Simulation summary

Within r2SCAN, layered hexagonal phase of ZnO with aluminum on 12.5% of the cation sites and a compensating cation-vacancy concentration of 6.25% of those sites, constrained to stay flat (stress-free, one quasi-random Zn39Al6O48 cell) (remark: not checked against measurements) is found to have an energy relative to the wurtzite phase of 68.4 meV per formula unit.
(Si, C)-codoped zb-Al0.67Sc0.33N (Si on 8.33% of cation sites, C on 8.33% of anion sites) (stress-free, one quasi-random Al28Sc16Si4C4N44 cell) was studied in HSE06 on r2SCAN+rVV10 geometries (remark: not checked against measurements), where its energy relative to the wurtzite phase equals 107.5 meV per formula unit.
Within PBEsol, AlN, layered hexagonal, buckling suppressed by constraint, cation-site dopants Zn (12.5%) and W (4.17%) (stress-free, one quasi-random Al40Zn6W2N48 cell) (remark: not checked against measurements) is found to have an energy relative to the wurtzite phase of 158.8 meV per formula unit.
Within PBEsol, layered hexagonal (held flat) AlN with Mg on 25% of the cation sites and Hf on 25% of the cation sites, with the dopants confined to every second basal plane (stress-free, Al24Mg12Hf12N48 cell) (remark: not checked against measurements) is found to have an energy relative to the wurtzite phase of 28.4 meV per formula unit.
zinc blende ZnO with Na on 16.7% of the cation sites and Y on 16.7% of the cation sites (stress-free, one quasi-random Zn32Na8Y8O48 cell) was studied in HSE06 on r2SCAN+rVV10 geometries (remark: not checked against measurements), where its energy relative to the wurtzite phase equals 31.2 meV per formula unit.
Within HSE06 on r2SCAN+rVV10 geometries, B3 (zinc blende) Zn0.67Mg0.33O with 8.33% of the anion sites substituted by Se (stress-free, one quasi-random Zn32Mg16O44Se4 cell) (remark: not checked against measurements) is found to have an energy relative to the wurtzite phase of 30.4 meV per formula unit.
rock salt AlN with C on 2.08% of the anion sites and O on 2.08% of the anion sites (stress-free, Al48CN46O cell) was studied in PBEsol (remark: the same calculation in r2SCAN+rVV10 missed its lab check), where its energy relative to the wurtzite phase equals 204.3 meV per formula unit.
zinc blende ZnO with Na on 16.7% of the cation sites and B on 16.7% of the cation sites (stress-free, one quasi-random Zn32Na8B8O48 cell) was studied in PBEsol (remark: not checked against measurements), where its energy relative to the wurtzite phase equals 7.2 meV per formula unit.